Relaxed structures from a DFT study of the reaction Si3H8* → SiH3SiH2SiH2* + H* on Si-terminated C54-TiSi2(111) precovered with 3.7 N(CH3)2 per nm²

They can include metastable forms and reference structures, such as a clean host or a free molecule. Learned potentials proposed many of the starting structures, and made any amorphous part.

A slab (C10H30N5Si48Ti24), relaxed in rev-vdW-DF2 with the first 30 atoms held:
117
Lattice="11.8869 0 0 -3.2621 11.4608 0 0 0 25" pbc="T T F"
Si 0.07 2.651 6
Si 6.014 2.651 6
Si 2.945 6.471 6
Si 8.889 6.471 6
Si -0.123 10.292 6
Si 5.82 10.292 6
Si 3.042 1.896 6.934
Si 8.986 1.896 6.934
Si -0.026 5.716 6.934
Si 5.917 5.716 6.934
Si 2.849 9.536 6.934
Si 8.792 9.536 6.934
Ti 5.072 0.384 7.256
Ti 11.016 0.384 7.256
Ti 2.004 4.204 7.256
Ti 7.947 4.204 7.256
Ti -1.065 8.024 7.256
Ti 4.879 8.024 7.256
Ti -0.968 3.448 8.19
Ti 4.975 3.448 8.19
Ti 1.907 7.269 8.19
Ti 7.85 7.269 8.19
Ti -1.162 11.089 8.19
Ti 4.782 11.089 8.19
Si 1.062 1.936 8.512
Si 7.005 1.936 8.512
Si 3.937 5.757 8.512
Si 9.88 5.757 8.512
Si 0.868 9.577 8.512
Si 6.812 9.577 8.512
Si 6.861 5.012 9.442
Si 3.996 1.2 9.468
Si 9.929 1.198 9.451
Si 0.937 5.029 9.461
Si -2.143 8.851 9.463
Si 3.808 8.85 9.463
Si 2.937 3.447 9.724
Si 8.875 3.45 9.705
Si -0.155 7.274 9.734
Si 5.807 7.27 9.721
Si 2.746 11.09 9.738
Si 8.678 11.104 9.723
Si -0.043 2.685 10.582
Si 5.886 2.695 10.582
Si 2.856 6.546 10.558
Si 8.769 6.555 10.566
Si 5.685 10.345 10.593
Si -0.255 10.362 10.565
Ti 7.946 1.202 11.149
Ti -1.082 4.985 11.091
Ti 4.883 4.998 11.106
Ti 2.017 1.215 11.197
Ti 7.738 8.847 11.152
Ti 1.788 8.85 11.183
Ti 5 0.421 11.908
Ti 10.877 0.366 11.893
Ti 1.92 4.204 11.894
Ti 7.834 4.181 11.869
Ti 4.792 8.066 11.889
Ti -1.173 8.041 11.986
Si 0.823 6.506 12.147
Si 9.915 2.698 12.226
Si 6.799 6.537 12.24
Si -2.182 10.397 12.242
Si 3.994 2.732 12.261
Si 3.773 10.373 12.274
Si 9.116 6.144 12.895
Si 3.152 6.358 12.923
Si 0.1 10.097 13.027
Si 0.301 2.477 13.118
Si 6.321 2.456 13.141
Si 6.077 10.115 13.175
N -1.919 7.211 14.086
H 8.342 8.565 14.291
H -0.433 5.722 14.432
H 2.186 9.216 14.677
N 0.455 10.414 14.726
H 2.454 3.152 14.836
N 6.454 2.497 14.884
N 0.415 2.62 14.87
H 8.203 3.663 14.872
C 9.128 8.105 14.902
H 4.658 8.391 14.941
N 6.156 9.869 14.908
H 1.991 0.122 15.044
C -0.935 6.542 14.964
H 4.729 1.358 15.165
H 10.279 2.16 15.213
H 7.707 11.262 15.15
H -0.17 7.266 15.289
H -2.135 8.901 15.335
C 1.559 9.752 15.405
C 1.592 3.173 15.521
C 7.424 3.324 15.573
C 5.323 8.932 15.633
C -0.483 11.071 15.62
C 11.146 2.575 15.745
H 8.65 7.542 15.728
C 5.426 1.968 15.754
H 1.434 4.225 15.836
C 7.02 10.656 15.762
H -1.439 6.13 15.859
H 2.195 10.478 15.942
H 6.952 4.225 16.017
H -1.012 3.586 16.112
H 1.184 9.018 16.147
H 5.939 8.179 16.166
H 3.286 0.356 16.257
H 4.853 2.777 16.252
H -0.964 10.342 16.303
H 1.848 2.587 16.424
H 7.911 2.759 16.391
H 4.696 9.448 16.388
H 7.627 10.007 16.425
H 6.438 11.34 16.412
H 5.866 1.334 16.549
H -0.539 1.943 16.632
